Computed values

1. GaInO₄Zn (R3m), Si substitutional on Zn, ordered model, q = +2, n_def = 1×10²⁰ cm⁻³, without phonon-carrier scattering: HSE06 (partly with r2SCAN force constants) + T-matrix and Boltzmann transport (remark: the same calculation in r2SCAN missed its lab check on dopants that give free carriers; the defect's scattering is probably a little low; the real, disordered material conducts heat much less well) ⟨τ_ph-def⁻¹⟩ at 0.5 THz (IFC perturbation only) 0.12 ns⁻¹, ⟨τ_ph-def⁻¹⟩ at 1 THz (IFC perturbation only) 3.4 ns⁻¹
2. 4H-CSi, W substitutional on C, 4H phase, 1×10²⁰ cm⁻³ of off-center W_C(h) in the +2 charge state, akin to a vacancy-interstitial complex, without electron-phonon scattering: r2SCAN + T-matrix and Boltzmann transport (remark: this method missed its lab check on dopants that give free carriers; the defect's scattering is probably a little low) ⟨τ_ph-def⁻¹⟩ at 2 THz (IFC perturbation only) 0.91 ns⁻¹, ⟨τ_ph-def⁻¹⟩ at 3 THz (IFC perturbation only) 6.5 ns⁻¹, ⟨τ_ph-def⁻¹⟩ at 4 THz (IFC perturbation only) 60 ns⁻¹, ⟨τ_ph-def⁻¹⟩ at 6 THz (IFC perturbation only) 95 ns⁻¹, ⟨τ_ph-def⁻¹⟩ at 8 THz (IFC perturbation only) 200 ns⁻¹, ⟨τ_ph-def⁻¹⟩ at 12 THz (IFC perturbation only) 200 ns⁻¹
3. OZn, Co substitutional on Zn, q = +1, S = 4/2, without phonon–carrier scattering, n_def = 1×10²⁰ cm⁻³: HSE06 (partly with r2SCAN force constants) + T-matrix and Boltzmann transport (remark: the same calculation in r2SCAN missed its lab check on dopants that give free carriers; the defect's scattering is probably a little low; leaves out scattering by the defect's spin or reorientation; the change in the bonds probably reaches beyond the atoms calculated) ⟨τ_ph-def⁻¹⟩ at 1.5 THz (IFC perturbation only) 0.41 ns⁻¹, ⟨τ_ph-def⁻¹⟩ at 2 THz (IFC perturbation only) 1.3 ns⁻¹, ⟨τ_ph-def⁻¹⟩ at 3 THz (IFC perturbation only) 20 ns⁻¹, ⟨τ_ph-def⁻¹⟩ at 4 THz (IFC perturbation only) 21 ns⁻¹